DFT results

- the aqueous cleavage of the Ga-As bond of Ga(OH)2(H2O)-AsH2 (a cluster model of GaAs) by H3PO4, 3 further explicit waters, etchant at 1 mol/L, a path on which the metal first binds the new group: ωB97M-V/SMD//B3LYP-D4 (remark: this method missed its lab check; includes the metal's uptake of water; the metal may hold too few waters) Eel(reactant complex) − Eel(separated reactants) -95.9 kJ/mol, TS1 electronic energy relative to the free reactants (Ga-O bond forms) -68.2 kJ/mol, ΔEel(INT1, bond intact, new non-aqua ligand on the metal) vs. separated reactants -115.4 kJ/mol, electronic energy ΔE of the second TS (transfer of 2 H) measured from the separated reactants -29.1 kJ/mol, second-intermediate electronic energy (bond not yet cleaved, incoming non-water group coordinated to the metal, zero at infinitely separated reactants) -69.7 kJ/mol, electronic energy of TS3 (Ga-As bond cleavage) relative to the separated reactants -73.5 kJ/mol
- O_i defect in amorphous In-Zn oxide, cation ratio In:Zn = 1:5, charge -2, as an oxide ion, with O bonded to Zn at 1.92 Å, Zn at 1.93 Å, In at 2.12 Å, Zn at 2.32 Å: DFT-r2SCAN (remark: a learned potential made the glass) highest harmonic vibrational frequency of the defect atoms (host fixed) 594 1/cm, Bader partial charge on that oxygen -1.29 e
- Cl substituting for Ti at the metastable form of the coincidence interface of C54 TiSi2(001) with N-terminated TiN(111), one solute atom per 1.38 nm², matched at 7:19 surface cells, rotated by 4.2°, TiN strained by -3.1% and -3.6%, with a the shortest axis and c the longest: DFT-r2SCAN (remark: not checked against measurements; an idealized interface, with no sites tried inside the TiN; the clean interface may be only metastable; the fracture surfaces are metastable; the host has moments that may be an artifact; the conductor would break within itself first) E_seg^FS, substitutional solute from bulk TiSi2 to the TiSi2 fracture surface (negative = bound) -8.17 eV
- the reactant complex of the gas-phase reaction Si(CH3)3(OCH3) + Si(OH)3(Si(OH)3) → Si(CH3)3(Si(OH)3) + Si(OH)3(OCH3), singlet; second reactant: a molecular model of an oxygen vacancy, which is an Si-Si bond; surface modeled: silica: PBE0-D3(BJ)//ωB97X-D3(BJ) (remark: not checked against measurements) H_rel (298 K, separated reactants as zero) -41.2 kJ/mol
- a-SiO2 with a surface OH coverage of 4.1 per nm², reaction O-H* + Ru(EtCp)2 → O-Ru(EtCp)* + EtCpH (Ru(EtCp)2 = bis(ethylcyclopentadienyl)ruthenium) at a full inhibitor layer of CF3COOH (bound by CF3COOH + OH* → C2O2F3* + H2O; 3.4 per nm²), less one molecule per cell,, surface cell area 1.45 nm², p = 10 Pa: transition-state theory on HSE06-D3(BJ)//r2SCAN+rVV10 (remark: not checked against measurements; an unconfirmed saddle; one patch of a glass that a learned potential made; the slab has a lower form; with estimated vibrations) Arrhenius activation energy of the reaction from the adsorbed state at 250 °C 2.90 eV, log10 of the rate constant from the adsorbed state in s⁻¹ at 250 °C -16.8, decadic logarithm of the reverse reaction rate constant, k in s⁻¹, at 250 °C 7.1, log10 γ (γ = reaction probability per collision) at 250 °C -28.5
- polar orthorhombic (Pca21) Hf0.5Zr0.5O2 with Ga on 6.25% of the cation sites and compensating vacancies on 1.56% of the O sites, (001) film at 0% biaxial strain, one quasi-random Hf15Zr15Ga2O63 cell: DFT-PBEsol (remark: not checked against measurements) unit-cell dimension a 5.235 angstrom, cell length b 5.023 angstrom, c-axis lattice constant 5.054 angstrom
- initially bare MgO(100), after replacing 5.7 O per nm² by 2 Cl each, 1.41 nm² cell: rev-vdW-DF2//r2SCAN+rVV10 (remark: a rebuilt layer, which a real surface needn't reach) E_vac(modified) − E_vac(unmodified), each relative to the potential deep in the slab 1.80 eV
- germanium-doped wurtzite GaN (18.8% of the cation sites) with 6.25% compensating cation vacancies, σ = 0, monodomain, single SQS configuration, Ga36Ge9N48: DFT-PBEsol (remark: not checked against measurements) piezoelectric stress constant e33 0.75 C/m², piezoelectric stress constant e31 -0.42 C/m², piezoelectric stress constant e15 -0.29 C/m², clamped-film piezoelectric coefficient e31,f -0.60 C/m²
- bare molybdenum(110), reaction [C6H17N2Si]* + Mo(MeCp)(CO)2(NO) → [C6H17N2Si]Mo(MeCp)(CO)(NO)* + CO (Mo(MeCp)(CO)2(NO) = dicarbonyl(methylcyclopentadienyl)(nitrosyl)molybdenum) at a full inhibitor layer of bis(dimethylamino)dimethylsilane (bound by SiMe2(NMe2)2 → SiC6H17N2* + ½ H2; 2.0 per nm²), 1.54 nm² surface unit cell: r2SCAN+rVV10 (remark: not checked against measurements; the separated products may be too high) ΔEr for non-interacting reactants going to non-interacting products 1.14 eV
- gas-phase dissociative ionization e⁻ + Mg(NEtMe)(OH) → Mg(OH)⁺ + NEtMe + 2 e⁻: r2SCAN-D4//ωB97X-D3(BJ) (remark: not checked against measurements) 0 K thermochemical threshold energy 10.12 eV
- the gas-phase dissociative ionization e⁻ + GeH2 → GeH⁺ + H + 2 e⁻: ωB97M-V//ωB97X-D3(BJ) (remark: not checked against measurements) 0 K thermochemical threshold energy 10.58 eV
- β-Si3N4(0001) with NH2 and NH coverages of 6.0 and 6.0 nm⁻², etch step (*N)2(*NH)Zr(NH2) + HCl(g) → (*N)2(*NH)ZrCl + NH3(g) (HCl replacing NH2; Zr in place of the reacting Si atom; the site also has a dative bond to *NH), 1.50 nm² supercell: r2SCAN+rVV10 (remark: the saddle covers only a later part of the step; the saddle may be that of another motion; so low a frequency is only rough) lower bound on the imaginary frequency of the transition state 113 1/cm
- reaction RuO(dmbd)* → RuO* + dmbd* on Ru(10-11), dmbd: 2,3-dimethylbutadiene: rev-vdW-DF2 (remark: this method puts whole depositions too far uphill) energy of reaction with all species adsorbed separately -0.17 eV
- short-circuited Ru(0001)/Pca2_1-Hf0.5Zr0.5O2(111)/Ru(0001) heterostructure, 6 cation planes thick, ordered alloy, hcp Ru strained to fit the film, abrupt single-domain model, polarization counted from cubic fluorite, with 1/2 O added and 1/2 H added for each outermost cation at its top interface, at the bottom electrode: RPBE on r2SCAN+rVV10 geometries (remark: the same calculation in r2SCAN+rVV10 missed its lab check; includes any change in the interface's bonding) electron barrier with polarization pointing away from the electrode minus that with it pointing toward the electrode -0.08 eV
- a-In–Ga–Zn–O with cation ratio In:Ga:Zn = 2:1:2, In atom (bonded to 6 O at 2.11 to 2.35 Å), non-defective cell, melt-quench realization 4: HSE06 on r2SCAN geometries (remark: such values missed their lab check, which had only other elements; a learned potential made the glass; the sign means little, as η is near 1) ¹¹⁵In quadrupole coupling C_Q (eQV_zz/h) 80 MHz
- a Si dangling bond (backed by three N) with Al in place of the Si near the interface of SiO2 on Si3N4, 2.0 Å into the amorphous Si3N4 from interface 1: DFT-r2SCAN (remark: one site in one model; one charge is only metastable; the glass itself may hold the carrier; includes a wider rearrangement of the stack; the same calculation in HSE06 missed its lab check) (+2/0) charge transition level above the a-Si3N4 VBM -0.07 eV, (+1/0) charge transition level above the a-Si3N4 VBM -0.24 eV
- gaseous n-C3F7OCF=CF2, name: perfluoro(propyl vinyl ether): r2SCAN-D4//ωB97X-D3(BJ) (remark: this method's mean absolute error is over its lab check's limit) vertical IP 10.10 eV, EA_adiab 0.56 eV
- amorphous InGaZnO4 of low density (4.75 g/cm³), O atom (bonded to 2 In and 1 Ga; 2.99 Å from the defect) at an O vacancy (charge 0; the missing O was bonded to 2 In and 1 Zn; nearest metals Zn at 1.6 Å, In at 1.9 Å, In at 2.5 Å, Ga at 3.0 Å and Ga at 3.5 Å): DFT-r2SCAN (remark: such values missed their lab check; a learned potential made the glass) nuclear quadrupole coupling constant C_Q of ¹⁷O 4.56 MHz, electric field gradient asymmetry parameter 0.11
- isolated neutral S–Cs diatomic system, lowest electronic state obtained, classical binary collision, repulsive part of the potential only, energy in the centre-of-mass frame: scalar-relativistic PBE0 (remark: not checked against measurements) momentum-transport cross section for collisions at 100 eV 4.80 Å², momentum-transport cross section for collisions at 300 eV 2.83 Å², momentum-transport cross section for collisions at 1000 eV 1.38 Å², momentum-transport cross section for collisions at 3000 eV 0.657 Å²
- WAl5 (P6322, No. 182), antisite W on the Al sublattice (W_{Al}), Wyckoff multiplicity 2, site symmetry 3.2, lowest such configuration found: r2SCAN + dilute-defect thermodynamics with r2SCAN vibrations (remark: not checked against measurements) lg cd at thermal equilibrium, 400 °C, stoichiometric material, cd per lattice site -12.3, log10 of the equilibrium defect concentration per lattice site at 400 °C with 0.2 at.% excess Al -20.4, log10 of the equilibrium defect concentration per lattice site at 400 °C with 0.2 at.% excess W -2.7
- Pca2₁ HfO2 with In on 6.25% and Ta on 6.25% of the cation sites, 0 GPa, Hf28In2Ta2O64 quasirandom supercell, single configuration, single domain, 1-axis on the long axis, 3-axis on the polarization vector as defined from cubic fluorite: r2SCAN+rVV10 clamped-ion piezoelectric stress constant e33 0.62 C/m², e33^int -2.04 C/m², clamped-ion C33 452 GPa
- gas-phase insertion reaction of SiH2 with ScCl3 giving Sc(SiH2Cl)Cl2: ωB97X-D3(BJ) (remark: the bond is only partly broken in the product) reaction entropy ΔSr (298 K, 1 bar) -147.8 J/(mol K), zero-point energy difference (products minus reactants) 14.6 kJ/mol
- gas-phase dissociative electron attachment e⁻ + SiH3(SMe) → SiH2(SMe) + H⁻: PBE0-D3(BJ)//ωB97X-D3(BJ) (remark: not checked against measurements) 0 K thermochemical threshold energy 3.00 eV
- freestanding (010)-oriented antipolar Pbca HfO2 thin film with a thickness of 6 cation layers, Miller indices referred to a 10.0 × 5.2 × 5.0 Å cell, 2 H2O adsorbed per 50 Å² surface cell on each side: r2SCAN+rVV10 (remark: this method missed its lab check) E_surf (mean of both faces, relative to the crystal and free H2O at 0 K) 0.6 J/m2, E_ads per H2O on the clean slab (negative if exothermic) -2.557 eV
- Rh(acac)(cod)–purge–H2O2–purge sequence for thermal ALD of Rh on Rh(111), doses: 10 Pa for 2 s then 100 Pa for 10 s, with 5 s purges, acac: acetylacetonate, cod: 1,5-cyclooctadiene: a mean-field microkinetic model on r2SCAN+rVV10//rev-vdW-DF2 (worse than guessing on published processes) (remark: this model missed its lab check; the model has no sink for the precursor's carbon, so any that stays limits growth; the slab's lower magnetic state isn't used; no growth of Rh, with solid C favoured; that may be false, as this functional puts deposition too far uphill; not yet steady) net areal density of Rh atoms added per cycle at 200 °C 0.00 atoms/nm²
- gas-phase reaction Al(CH3CH(CH3)O)(C2H5)2 → Al(C2H5)2 + CH3CH(CH3)O: r2SCAN+rVV10//PBE0-D3(BJ) (remark: not checked against measurements) 298 K enthalpy of reaction 465.4 kJ/mol
- AuAl (P21/m), averaged over orientations, single crystal with fully diffuse surfaces: r2SCAN + a Boltzmann size-effect model (remark: not checked against measurements; its bulk resistivity comes from a calculation that missed its lab check) thin-film resistivity at 295 K and 5 nm thickness 29.2 μΩ cm, thin-film resistivity at 295 K and 10 nm thickness 21.5 μΩ cm, thin-film resistivity at 295 K and 20 nm thickness 17.5 μΩ cm, thin-film resistivity at 295 K and 50 nm thickness 15.0 μΩ cm
- aqueous C2H5O7P2³⁻, singlet, closed by a hydrogen bond from an acidic OH to another of its oxygens, protonated at alcohol O and phosphoryl O; ligand, in any protonation state: 1-hydroxyethane-1,1-diphosphonate: ωB97M-V/SMD//B3LYP-D4 with no outer waters charge of the most negative donor atom in the intrinsic atomic orbital basis -1.19 e, highest IAO charge on any H atom 0.381 e
- 4H-SiC, Pd on the Si site (Pd_{Si}), 4H polytype, hexagonal silicon site, q = -1, 3 unpaired spins, without phonon-carrier scattering, orientation-averaged: HSE06 (partly with r2SCAN force constants) + T-matrix and Boltzmann transport (remark: the same calculation in r2SCAN missed its lab check on dopants that give free carriers; the defect's scattering is probably a little low; leaves out scattering by the defect's spin or reorientation; from a small supercell, whose images affect the defect strongly) critical defect concentration for a 10% drop in κL at 300 K 1.2e+18 per cm³, critical defect concentration for a 50% drop in κL at 300 K 4.1e+19 per cm³
- a parallel bilayer of PtSe2 on HfS2 in AbC BcA stacking, sites lettered from the bottom, anions in capitals, strained to a common lattice: rev-vdW-DF2 (remark: not checked against measurements) calculated band gap 0.5 eV
- AlN (P63mc, No. 186), ordered substitutional alloy with C occupying 1/8 of the Al sites, WZ structure, P3m1 Al7CN8 cell, charge state q = 0, tension ∥ [0001], other σij = 0: DFT-r2SCAN (remark: run without spin, though a magnetic state lies lower at the highest stress) true tensile stress at 8.4% strain 25.0 GPa
- a-Ta2O5 with a surface OH coverage of 4.7 per nm², reaction Ru(tmm)(CO)3 → Ru(tmm)(CO)2* + CO (Ru(tmm)(CO)3 = tricarbonyl(trimethylenemethane)ruthenium) at a full inhibitor layer of acetic acid (bound by AcOH + OH* → C2H3O2* + H2O; 3.9 per nm²), 1.27 nm² surface unit cell: optB88-vdW//r2SCAN+rVV10 (remark: not checked against measurements; one patch of a glass that a learned potential made; the reference layer relaxed to a lower form; the separated products may be too high; the slab has a lower form) ΔEr for non-interacting reactants going to non-interacting products 0.41 eV